Calculated properties

A pair made of cadmium incorporated on the gallium sublattice and a nitrogen vacancy (Cd_Ga–V_N) in wurtzite gallium mononitride (net spin 1 μB at charge +1 and 0 μB at charge 0) was studied in r2SCAN + one-dimensional multiphonon theory with HSE06 coupling (remark: one charge is never the lowest (negative U); other routes probably dominate; such values missed their lab check badly, and real capture can be far faster), where its electron capture cross section by direct multiphonon emission at 300 K for the defect in charge state +1 equals 6.8e-21 cm².
Within r2SCAN+rVV10, polar orthorhombic (Pca21) HfO2 with Ca on 6.25% of the cation sites and Mo on 6.25% of the cation sites (stress-free, one quasi-random Hf28Ca2Mo2O64 cell) is found to have a cell volume normalised by the number of cation sites of 33.28 Å^3 and a ⟨δ_polar⟩ of the anions from fluorite sites of 0.280 Å.
Within r2SCAN+rVV10, the reaction HCl(g) → HCl(surface, split or whole) on rearranged form of amorphous Si3N4 with NH2 and NH, after adsorbing 1.7 HCl per nm² (1.16 nm² cell) (remark: not checked against measurements; a rebuilt layer, which a real surface needn't reach; its edge-sharing tetrahedra may be unusually reactive; one patch of a glass that a learned potential made) is found to have a mean reaction energy between zero coverage and this coverage of -1.89 eV and a mean differential reaction energy over the coverage step from 0.9 per nm² to this coverage of -1.51 eV.
Within rev-vdW-DF2, acac adsorbed on Si-terminated CoSi2(111) precovered with 4.0 Si per nm² (1.49 nm² cell, acac: acetylacetonate) (remark: the surface itself rearranges) is found to have a d(O_ads–Si_surf), shortest of 1.78 Å, a longest intra-adsorbate C-C bond length of 1.49 Å and a d_max(C-O) within the adsorbate of 1.32 Å.